* Ni8PtB2 in #12: r2SCAN N_3d(E_F) of Ni in states/(eV·Ni atom) 0.87, N_5d(E_F) of Pt in states/(eV·Pt atom) 1.00, N_2p(E_F) of B in states/(eV·B atom) 0.11
* LuMn6Ge6 in #191: r2SCAN N_5d(E_F) of Lu in states/(eV·Lu atom) 0.23, N_4f(E_F) of Lu in states/(eV·Lu atom) 0.001, N_3d(E_F) of Mn in states/(eV·Mn atom) 0.35, N_4s(E_F) of Ge in states/(eV·Ge atom) 0.006, N_4p(E_F) of Ge in states/(eV·Ge atom) 0.091
* Ag4Br5F2 in #12: r²SCAN+rVV10 N_4d(E_F) of Ag in states/(eV·Ag atom) 0.47, N_4p(E_F) of Br in states/(eV·Br atom) 0.50, N_2p(E_F) of F in states/(eV·F atom) 0.23
* CeMg3 in #225: r2SCAN N_5d(E_F) of Ce in states/(eV·Ce atom) 0.90, N_4f(E_F) of Ce in states/(eV·Ce atom) 0.68
* Tl2Mn2CrS6 in #12: r2SCAN N_6s(E_F) of Tl in states/(eV·Tl atom) 0.040, N_6p(E_F) of Tl in states/(eV·Tl atom) 0.23, N_3d(E_F) of Mn in states/(eV·Mn atom) 0.56, N_3d(E_F) of Cr in states/(eV·Cr atom) 0.18, N_3p(E_F) of S in states/(eV·S atom) 0.31
* MgTi2Pt3 in #65: r2SCAN N_3d(E_F) of Ti in states/(eV·Ti atom) 1.02, N_5d(E_F) of Pt in states/(eV·Pt atom) 0.25
* CoRhTeO6 in #163: r²SCAN+U N_3d(E_F) of Co in states/(eV·Co atom) 0.30, N_4d(E_F) of Rh in states/(eV·Rh atom) 1.70, N_5s(E_F) of Te in states/(eV·Te atom) 0.017, N_5p(E_F) of Te in states/(eV·Te atom) 0.029, N_2p(E_F) of O in states/(eV·O atom) 0.29
* Ca2Pt2Cu in #71: r2SCAN N_3d(E_F) of Ca in states/(eV·Ca atom) 0.19, N_5d(E_F) of Pt in states/(eV·Pt atom) 0.19, N_3d(E_F) of Cu in states/(eV·Cu atom) 0.13